DFT results

Task: estimate the r²SCAN result for IrNiGe2Si2 (R-3m).
Answer: density of states within about 0.4 eV of the Fermi level 0.283 states/eV per atom

Q: What does HSE give for Ga_Al in SrScPd2Al (I-4m2) (1 of 5 replaced)?
A: The density of states within about 0.4 eV of the Fermi level is 0.554 states/eV per atom.

Q: What does GGA-PBEsol give for Ca_Ta in rock-salt TaC (Fm-3m) (1 of 27 replaced)?
A: The density of states within about 0.4 eV of the Fermi level is 0.295 states/eV per atom.

Q: What does GGA-PBEsol give for Zr_V (next to 3 Ge and 7 Si) in V2Mo2Ge3Si5 (Amm2) (1 of 6 replaced)?
A: The density of states within about 0.4 eV of the Fermi level is 0.350 states/eV per atom.

Q: What does DFT-LDA give for TiBiO4 (Cmcm)?
A: The density of states within about 0.4 eV of the Fermi level is 0.640 states/eV per atom.

Q: What does AM05 give for Mn3Sn2Se2 (R-3m)?
A: The density of states within about 0.4 eV of the Fermi level is 0.568 states/eV per atom, the spin polarisation near the Fermi level is -17.96 % and the largest spin moment on one atom is 1.815 μB.

Task: estimate the DFT-LDA result for Va_Zr⁰ (next to 5 Ge, 5 Ti and 5 Zr) in Zr5Ti5Ge6 (Amm2) (32-atom supercell).
Answer: density of states within about 0.4 eV of the Fermi level 0.695 states/eV per atom

Task: estimate the GGA-PBEsol result for Va_Cu⁰ in RuCuAl4 (P4/mmm) (24-atom supercell).
Answer: density of states within about 0.4 eV of the Fermi level 0.482 states/eV per atom

Task: estimate the SG4 result for Al_Rh⁰ in LaRhPd2Al4 (R-3m) (32-atom supercell).
Answer: density of states within about 0.4 eV of the Fermi level 0.475 states/eV per atom

Task: estimate the r²SCAN+rVV10 result for a neutral C interstitial in CrFeIr2 (Pmm2) (32-atom cell) (remark: doubtful: the cells may be in different spin or electronic states, so their differences needn't come from the stated change).
Answer: density of states within about 0.4 eV of the Fermi level 0.713 states/eV per atom

Q: What does LAK give for Y6NiGe2 (P-62m)?
A: The density of states within about 0.4 eV of the Fermi level is 1.161 states/eV per atom.

Q: What does r²SCAN+SOC give for Zr substituting for Ta (next to 2 Ir and 6 W) in Ta4W3Ir (Pmmm) (1 in 16)?
A: The density of states within about 0.4 eV of the Fermi level is 0.502 states/eV per atom.